First-principles data

formula & space group & case & method & result \\
\hline
Sc2TeS2 & Immm & at 300 K & r2SCAN+rVV10 & lattice thermal conductivity (a) 7.8 W/(m K); lattice thermal conductivity (b) 8.0 W/(m K); lattice thermal conductivity (c) 5.6 W/(m K) \\
Cu₂HgSiSe₂S₂ & C2 & at 300 K & r2SCAN meta-GGA & lattice thermal conductivity (a) 1.2 W/(m K); lattice thermal conductivity (b) 1.4 W/(m K); lattice thermal conductivity (c) 1.6 W/(m K) \\
Cu6GeWS8 & P63mc & at 300 K & r2SCAN meta-GGA & lattice thermal conductivity (a) 6.6 W/(m K); lattice thermal conductivity (b) 6.6 W/(m K); lattice thermal conductivity (c) 5.0 W/(m K) \\
Ni5(SeO3)4Br2 & P-1 & at 300 K & r2SCAN+U & lattice thermal conductivity 2.4 W/(m K); isotopically pure lattice thermal conductivity 2.4 W/(m K); lattice thermal conductivity in 100 nm grains 1.7 W/(m K); lattice thermal diffusivity 1.1 mm²/s; isochoric heat capacity 2.20 MJ/(m³ K); heat capacity weighted anharmonic linewidth percent of frequency 2.6 \\